* CrTaSe4, sheet, -0.8% uniaxial strain along a shortest lattice vector: GGA-PBEsol near-Fermi-level density of states (DOS, window half-width ≈ 0.2 eV) 0.383 states/eV per atom, spin polarisation of the electronic states near the Fermi level 12.56 %, largest single-site spin moment (m_max) 2.477 μB, elastic strain energy 0.559 meV atom⁻¹, σ_2D (uniaxial, tensile positive) -0.564 N/m
* Cd2MgMoO6 in I4/m, on the lattice of Sr2MgMoO6: LDA computed smallest valence-to-conduction band gap at the same k-point 1.342 eV